Calculated properties

Compound  Case  Functional  Remark  Result
non-crystalline In-Ga oxide of metal composition In:Ga = 2:1  O atom (of a hydroxyl; neighbours In at 2.10 Å (which has 6 O), In at 2.12 Å (6 O); H at 0.982 Å; 0.98 Å from the defect) at interstitial H (charge +1; as a hydroxyl; nearest metals In at 2.5 Å, In at 2.5 Å, In at 2.6 Å, In at 2.9 Å and Ga at 3.0 Å), broadened by 1 eV, energy scale aligned to the experimental peak of ZnO  LAK with a full core hole on r2SCAN geometries  not checked against measurements; a learned potential made the glass  absolute height of the 1st of 3 peaks in the oxygen K-edge absorption spectrum 1.10 Mb; X-ray absorption cross-section σ at the 2nd of 3 O K-edge peaks 0.75 Mb; O K-edge absorption cross section at the 3rd of 3 peaks 0.36 Mb
non-crystalline Ga-Zn oxide of metal composition Ga:Zn = 1:5  O atom (neighbours Ga at 1.84 Å (which has 4 O), Ga at 1.88 Å (4 O), Ga at 1.97 Å (3 O); 3.52 Å from the defect) at an O vacancy (charge 0; the missing O was bonded to 1 Ga and 3 Zn; nearest metals Ga at 1.6 Å, Zn at 1.7 Å, Zn at 2.6 Å, Zn at 2.8 Å and Ga at 3.2 Å), broadened by 1 eV, energy scale aligned to the experimental peak of ZnO  r2SCAN with half a core hole  not checked against measurements; a learned potential made the glass  absolute height of the 1st of 3 peaks in the oxygen K-edge absorption spectrum 0.91 Mb; X-ray absorption cross-section σ at the 2nd of 3 O K-edge peaks 1.30 Mb; O K-edge absorption cross section at the 3rd of 3 peaks 0.95 Mb
low-density a-InGaZnO₄ model with ρ = 5.53 g·cm⁻³  mean spectrum of 64 random O atoms, free of defects, 1 eV spectral broadening, measured ZnO peak used as the energy calibration standard  LAK with a full core hole on r2SCAN geometries  not checked against measurements; a learned potential made the glass  oxygen K-shell absorption cross-section σ at the spectrum's only peak 0.92 Mb
non-crystalline Ga-Zn oxide of metal composition Ga:Zn = 1:2  O atom (of a hydroxyl; neighbours Ga at 1.88 Å (which has 4 O), Zn at 1.96 Å (4 O); H at 0.993 Å; 0.99 Å from the defect) at interstitial H (charge +1; as a hydroxyl; nearest metals Zn at 2.4 Å, Ga at 2.4 Å, Zn at 2.5 Å, Zn at 2.7 Å and Ga at 2.9 Å), broadened by 1 eV, energy scale aligned to the experimental peak of ZnO  LAK with a full core hole on r2SCAN geometries  not checked against measurements; a learned potential made the glass  absolute height of the 1st of 2 peaks in the oxygen K-edge absorption spectrum 0.85 Mb; X-ray absorption cross-section σ at the 2nd of 2 O K-edge peaks 1.61 Mb
non-crystalline In-Ga oxide of metal composition In:Ga = 1:2  mean spectrum of 8 random O atoms, melt-quench model no. 4, without defects, 1 eV smearing, energy calibration from the experimental ZnO peak position  r2SCAN with a full core hole  not checked against measurements; a learned potential made the glass  absolute height of the 1st of 2 peaks in the oxygen K-edge absorption spectrum 1.05 Mb; X-ray absorption cross-section σ at the 2nd of 2 O K-edge peaks 0.69 Mb
amorphous In-Ga-Zn oxide (In:Ga:Zn = 3:2:1)  O atom (neighbours Ga at 1.90 Å (which has 5 O), In at 2.15 Å (6 O), Zn at 2.20 Å (5 O), In at 2.27 Å (5 O)), defect-free, quenched sample 3, 1 eV broadening, energy scale calibrated to ZnO's measured peak  r2SCAN with a full core hole  not checked against measurements; a learned potential made the glass  absolute height of the 1st of 4 peaks in the oxygen K-edge absorption spectrum 1.26 Mb; X-ray absorption cross-section σ at the 2nd of 4 O K-edge peaks 0.64 Mb; O K-edge absorption cross section at the 3rd of 4 peaks 0.60 Mb; O K-edge NEXAFS peak height (absolute cross section, 4th of 4 peaks) 0.41 Mb
amorphous Ga-Zn oxide (Ga:Zn = 5:1)  O atom (of a hydroxyl; neighbours Ga at 1.96 Å (which has 5 O), Ga at 1.97 Å (5 O); H at 1.005 Å; 1.01 Å from the defect) at interstitial H (charge +1; as a hydroxyl; nearest metals Ga at 2.3 Å, Ga at 2.4 Å, Ga at 2.5 Å, Ga at 2.6 Å and Ga at 3.4 Å), 1 eV broadening, energy scale calibrated to ZnO's measured peak  LAK with a full core hole on r2SCAN geometries  not checked against measurements; a learned potential made the glass; includes a lasting rearrangement of the glass  absolute height of the 1st of 4 peaks in the oxygen K-edge absorption spectrum 1.10 Mb; X-ray absorption cross-section σ at the 2nd of 4 O K-edge peaks 1.07 Mb; O K-edge absorption cross section at the 3rd of 4 peaks 1.04 Mb; O K-edge NEXAFS peak height (absolute cross section, 4th of 4 peaks) 0.60 Mb
non-crystalline In-Zn oxide of metal composition In:Zn = 2:1  O atom (of a hydroxyl; neighbours In at 2.23 Å (which has 5 O), In at 2.25 Å (5 O), In at 2.29 Å (6 O); H at 0.993 Å; 0.99 Å from the defect) at interstitial H (charge +1; as a hydroxyl; nearest metals Zn at 2.3 Å, In at 2.6 Å, In at 2.7 Å, In at 2.8 Å and In at 3.0 Å), broadened by 1 eV, energy scale aligned to the experimental peak of ZnO  LAK with a full core hole on r2SCAN geometries  not checked against measurements; a learned potential made the glass  absolute height of the 1st of 2 peaks in the oxygen K-edge absorption spectrum 0.85 Mb; X-ray absorption cross-section σ at the 2nd of 2 O K-edge peaks 1.30 Mb
amorphous In-Ga-Zn oxide (In:Ga:Zn = 2:1:3)  O atom (neighbours Ga at 1.85 Å (which has 4 O), Zn at 1.87 Å (4 O), In at 2.21 Å (5 O)), defect-free, quenched sample 1, 1 eV broadening, energy scale calibrated to ZnO's measured peak  r2SCAN with a full core hole  not checked against measurements; a learned potential made the glass  absolute height of the 1st of 2 peaks in the oxygen K-edge absorption spectrum 0.78 Mb; X-ray absorption cross-section σ at the 2nd of 2 O K-edge peaks 0.90 Mb
non-crystalline Ga-Zn oxide of metal composition Ga:Zn = 1:1  O atom (neighbours Ga at 1.83 Å (which has 4 O), Ga at 1.83 Å (4 O), Zn at 1.99 Å (4 O)), melt-quench model no. 4, without defects, 1 eV smearing, energy calibration from the experimental ZnO peak position  r2SCAN with half a core hole  not checked against measurements; a learned potential made the glass  absolute height of the 1st of 2 peaks in the oxygen K-edge absorption spectrum 1.13 Mb; X-ray absorption cross-section σ at the 2nd of 2 O K-edge peaks 1.04 Mb
amorphous phase of In-Ga-Zn-O with 2:3:1 cation stoichiometry  O atom (neighbours Ga at 1.92 Å (which has 5 O), Ga at 1.94 Å (5 O), Zn at 2.03 Å (4 O), In at 2.43 Å (6 O)), melt-quench model no. 1, without defects, 1 eV smearing, energy calibration from the experimental ZnO peak position  r2SCAN with a full core hole  not checked against measurements; a learned potential made the glass  absolute height of the 1st of 4 peaks in the oxygen K-edge absorption spectrum 1.21 Mb; X-ray absorption cross-section σ at the 2nd of 4 O K-edge peaks 0.60 Mb; O K-edge absorption cross section at the 3rd of 4 peaks 0.64 Mb; O K-edge NEXAFS peak height (absolute cross section, 4th of 4 peaks) 0.50 Mb
non-crystalline In-Zn oxide of metal composition In:Zn = 1:2  O atom (of a hydroxyl; neighbours Zn at 2.04 Å (which has 4 O), In at 2.16 Å (6 O), Zn at 2.20 Å (5 O); H at 0.974 Å; 0.97 Å from the defect) at interstitial H (charge +1; as a hydroxyl; nearest metals Zn at 2.4 Å, Zn at 2.5 Å, Zn at 2.5 Å, In at 2.6 Å and Zn at 2.6 Å), broadened by 1 eV, energy scale aligned to the experimental peak of ZnO  r2SCAN with a full core hole  not checked against measurements; a learned potential made the glass  absolute height of the 1st of 2 peaks in the oxygen K-edge absorption spectrum 1.77 Mb; X-ray absorption cross-section σ at the 2nd of 2 O K-edge peaks 0.77 Mb
amorphous In-Ga-Zn oxide (In:Ga:Zn = 1:3:2)  O atom (neighbours Ga at 1.82 Å (which has 4 O), Ga at 1.92 Å (4 O), Zn at 1.99 Å (4 O)), defect-free, quenched sample 5, 1 eV broadening, energy scale calibrated to ZnO's measured peak  LAK with a full core hole on r2SCAN geometries  not checked against measurements; a learned potential made the glass  absolute height of the 1st of 3 peaks in the oxygen K-edge absorption spectrum 1.06 Mb; X-ray absorption cross-section σ at the 2nd of 3 O K-edge peaks 0.83 Mb; O K-edge absorption cross section at the 3rd of 3 peaks 0.55 Mb
amorphous Ga-Zn oxide (Ga:Zn = 2:1)  O atom (neighbours Ga at 1.84 Å (which has 5 O), Ga at 1.85 Å (4 O), Ga at 1.86 Å (4 O)), defect-free, quenched sample 3, 1 eV broadening, energy scale calibrated to ZnO's measured peak  r2SCAN with a full core hole  not checked against measurements; a learned potential made the glass  absolute height of the 1st of 3 peaks in the oxygen K-edge absorption spectrum 1.36 Mb; X-ray absorption cross-section σ at the 2nd of 3 O K-edge peaks 1.12 Mb; O K-edge absorption cross section at the 3rd of 3 peaks 0.33 Mb
amorphous phase of In-Ga-Zn-O with 3:1:2 cation stoichiometry  O atom (neighbours Ga at 1.87 Å (which has 4 O), Zn at 1.99 Å (4 O), Zn at 2.14 Å (4 O), Ga at 2.14 Å (5 O)), melt-quench model no. 5, without defects, 1 eV smearing, energy calibration from the experimental ZnO peak position  r2SCAN with half a core hole  not checked against measurements; a learned potential made the glass  absolute height of the 1st of 4 peaks in the oxygen K-edge absorption spectrum 1.41 Mb; X-ray absorption cross-section σ at the 2nd of 4 O K-edge peaks 1.53 Mb; O K-edge absorption cross section at the 3rd of 4 peaks 0.44 Mb; O K-edge NEXAFS peak height (absolute cross section, 4th of 4 peaks) 0.45 Mb
amorphous phase of In-Ga-Zn-O with 1:2:1 cation stoichiometry  O atom (neighbours Ga at 1.79 Å (which has 3 O), Ga at 1.87 Å (4 O), Zn at 2.01 Å (4 O); 3.62 Å from the defect) at an O vacancy (charge +2; the missing O was bonded to 1 In, 1 Ga and 1 Zn; nearest metals In at 2.1 Å, Zn at 2.3 Å, Ga at 2.6 Å, Ga at 3.7 Å and Ga at 3.9 Å), broadened by 1 eV, energy scale aligned to the experimental peak of ZnO  r2SCAN with a full core hole  not checked against measurements; a learned potential made the glass  absolute height of the 1st of 2 peaks in the oxygen K-edge absorption spectrum 1.01 Mb; X-ray absorption cross-section σ at the 2nd of 2 O K-edge peaks 0.88 Mb